DFT results

YbNiIn<sub>5</sub> (P4/mmm) by MACE-MPA-0 (machine-learned potential) → energy of formation -0.3 eV/atom
InGaS<sub>2</sub>Se (Cmc2<sub>1</sub>) by PBEsol+D3(BJ) → energy of formation -0.7 eV/atom
Au<sub>4</sub>Si (I4/m) by BEEF-vdW → energy of formation 0.1 eV/atom
TaTi<sub>2</sub>S<sub>4</sub>Se<sub>2</sub> (P3m1) by r²SCAN-L (remark: doubtful: it includes the strain energy of another functional's geometry) → energy of formation -1.2 eV/atom
MgLaNi<sub>2</sub>In<sub>2</sub> (P-3m1) by LAK (remark: doubtful: it includes the strain energy of another functional's geometry) → energy of formation -0.3 eV/atom
HgIn4P4S (R3m) by TPSS (remark: doubtful: it includes the strain energy of another functional's geometry) → energy of formation -0.2 eV/atom
HfRu<sub>3</sub>N<sub>4</sub> (C2/m) by PET-MAD-S 1.6 (machine-learned potential) → energy of formation -0.2 eV/atom
Zn2Ge2PAs3 (C2) by r²SCAN → energy of formation -0.2 eV/atom
CoNiAl (P3m1) by HSE06 (remark: doubtful: the cell isn't fully relaxed) → energy of formation -0.1 eV/atom
La<sub>2</sub>AlInO<sub>6</sub> (R-3) by HSE06 → energy of formation -3.0 eV/atom
Ba2CoCuN (P4/mmm) by LDA → energy of formation -0.4 eV/atom
LiScBi2O6 (R3) by LDA (remark: doubtful: it includes the strain energy of another functional's geometry) → energy of formation -2.1 eV/atom